1. H/GaAs(110) with 11.8 H atoms nm⁻² adsorbed on the originally clean surface, 1.35 nm² surface cell: r²SCAN+rVV10 (remark: a rebuilt layer, which a real surface needn't reach) mean Bader charge (added H bonded to 1 Ga) -0.36 e, mean H-Ga bond length (added H bonded to 1 Ga) 1.551 Å
2. Si–Sb bond cleavage in Si(OH)3–SbH2 (cluster model of Sb-doped Si) by aqueous HF2⁻, microsolvated by 3 extra waters, 1 mol/L etchant, associative route: PBE0-D3(BJ)/SMD//B3LYP-D4 (remark: this method missed its lab check) Gibbs energy of the reactant complex relative to the separated reactants (25 °C) 6.1 kJ/mol, Gibbs energy of the first transition state relative to the separated reactants (Si-F forms, 25 °C) 57.3 kJ/mol, Gibbs energy of the first intermediate relative to the separated reactants (adduct, 25 °C) 36.8 kJ/mol, Gibbs energy of the second intermediate relative to the separated reactants (with the bond broken and a new group on the center, 25 °C) -8.3 kJ/mol, Gibbs energy of the third transition state relative to the separated reactants (H transfer, 25 °C) 5.1 kJ/mol, Gibbs energy of the product complex relative to the separated reactants (25 °C) -70.7 kJ/mol
3. clean Rh(111) surface, surface Rh atom (bonded to 9 Rh, and to N and Al of the adsorbate; 0.2 Å above the adsorbate-free surface's top heavy atom; one of 3 alike) beside intact adsorbed Al(NMe2)3, adsorption density 1.01 nm⁻²: RPBE ΔSCF on r²SCAN+rVV10 geometries (remark: its lab check passed, but had no case like this) core-level Rh 3d5/2 binding energy (from the Fermi level, calibrated to one measured line) 307.11 eV, core-level Rh 3d5/2 binding-energy shift (relative to the substrate's own line) -0.11 eV
4. reaction Al(N(CH3)2)(Cp)* → Al(N(CH3)2)* + (Cp)* on Al/Cu-terminated θ-CuAl2(101): harmonic transition-state theory on r²SCAN+rVV10//rev-vdW-DF2 (remark: the same calculation in rev-vdW-DF2 missed its lab check on barriers) log10 of the forward rate constant in s⁻¹ (200 °C) 7.6, log10 of the forward rate constant in s⁻¹ (300 °C) 8.4, log10 of the forward rate constant in s⁻¹ (400 °C) 9.0, log10 of the backward rate constant in s⁻¹ (300 °C, per site at unit coverages) 9.7